First-principles data

- ZnIn2Se4, Li substituting for Zn in a sheet, 1 in 4: GGA-PBEsol energy of substitution 0.44 eV
- Nb2AsP (space group Pc), Hf substituting for Nb (next to 1 As and 5 P), 1 in 16: GGA-PBEsol (remark: doubtful) energy of substitution -0.11 eV
- NbRbCs2OF5 (space group I4mm, no. 107), substitutional Ta impurity at the Nb site (TaNb), 1 in 4: PET-OMat-S (machine-learned potential) energy of substitution -0.29 eV
- Pt2Sc3Mg (space group Pmc21, no. 26), substitutional Ti impurity at the Sc site (TiSc) (site 1 of 3), 1 in 12: PET-MAD-S 1.6 (machine-learned potential) energy of substitution 0.80 eV
- Al2BaGe2 (space group I4/mmm, no. 139), substitutional Sn impurity at the Ge site (SnGe), 1 in 10: optB88-vdW (remark: doubtful: it includes the strain energy of another functional's geometry) energy of substitution 0.46 eV
- ZnHg3CdS5 (space group Cm, no. 8), substitutional Ga impurity at the Hg site (GaHg) (site 3 of 3), 1 in 9: r²SCAN+D3(BJ) (remark: doubtful) energy of substitution -0.83 eV
- Zn2AuLaSi (space group C2, no. 5), substitutional Al impurity at the Si site (AlSi), 1 in 5: SevenNet-0 (machine-learned potential) energy of substitution 0.11 eV
- Ga4TeSe3 (space group Pmn21, no. 31), substitutional S impurity at the Te site (STe), 1 in 4: rVV10 energy of substitution -0.88 eV
- Co4Zr3Hf3Si6 (space group Amm2, no. 38), substitutional Au impurity at the Co site (AuCo) (site 2 of 2), 1 in 12: HSE06 energy of substitution 0.42 eV
- VSe (space group Cmcm, no. 63), substitutional Mo impurity at the vanadium site (Mo_V), 1 in 16: GGA-PBEsol energy of substitution 1.43 eV
- Ta3Si5C8 (space group Pm, no. 6), substitutional In impurity at the Si site (InSi) (site 3 of 5), 1 in 10: BEEF-vdW (remark: doubtful: it includes the strain energy of another functional's geometry) energy of substitution 1.44 eV
- Sc2Ba2O5 (space group Pbam, no. 55), substitutional Cs impurity at the Ba site (CsBa), 1 in 8: r²SCAN energy of substitution 4.84 eV
- beta-Y2NCl3, substitutional Br impurity at the Cl site (BrCl) (site 2 of 3), 1 in 18: WC (remark: doubtful: it includes the strain energy of another functional's geometry) energy of substitution 0.51 eV
- WBaO4 (space group C2/c, no. 15), substitutional Ge impurity at the W site (GeW), 1 in 4: HSE06 energy of substitution 7.26 eV
- Ta2Zn3O8 (space group C2/c, no. 15), substitutional H impurity at the O site (HO) (site 3 of 4), 1 in 16: MACE-MPA-0+D3(BJ) (machine-learned potential) energy of substitution 4.75 eV
- ZnCu2GeTe4 (space group I-4, no. 82), substitutional Hf impurity at the Cu site (HfCu) (site 2 of 2), 1 in 8: SCAN+rVV10 (remark: doubtful: it includes the strain energy of another functional's geometry) energy of substitution 0.48 eV